DFT results

m-HfO2(-111) with surface hydroxyls present as bridging OH (2.3 nm⁻²) and terminal OH (2.3 nm⁻²), reaction O-[C3H9Si]* + Ru(EtCp)2 → O-Ru(EtCp)* + [C3H9Si]EtCp (Ru(EtCp)2 = bis(ethylcyclopentadienyl)ruthenium) at a full inhibitor layer of (dimethylamino)trimethylsilane (bound by SiMe3(NMe2) + H* → SiC3H9* + C2H7N; 3.1 per nm²), less one molecule per cell,, 1.31 nm² surface unit cell / HSE06-D3(BJ)//r²SCAN+rVV10 (remark: not checked against measurements; from a constrained structure, not a true saddle; the reference layer relaxed to a lower form) / transition-state energy referenced to the reactants at infinite separation 3.96 eV / activation barrier from the adsorbed state 4.76 eV
bare Ru(0001), reaction Ru(acac)3 → Ru(acac)2* + acac* (Ru(acac)3 = tris(acetylacetonato)ruthenium) at a full inhibitor layer of aniline (bound by aniline → C6H6N* + ½ H2; 1.9 per nm²), 1.57 nm² cell / rev-vdW-DF2//r²SCAN+rVV10 (remark: not checked against measurements; an unconfirmed saddle; its electronic state is in doubt) / transition-state energy referenced to the reactants at infinite separation 0.71 eV / activation barrier from the adsorbed state 1.60 eV / shift of the transition-state energy by the inhibitor, inhibited less uninhibited surface, each at its best site 3.84 eV
W (110), bare, reaction MoCl5 → MoCl4* + Cl* at a full inhibitor layer of pinacolborane (bound by HBpin → BC6H12O2* + ½ H2; 2.7 per nm²), less one molecule per cell,, 1.48 nm² surface unit cell / r²SCAN+rVV10 (remark: not checked against measurements; from a constrained structure, not a true saddle) / transition-state energy referenced to the reactants at infinite separation -6.11 eV / activation barrier from the adsorbed state 0.55 eV / shift of the transition-state energy by the inhibitor, inhibited less uninhibited surface, each at its best site 0.65 eV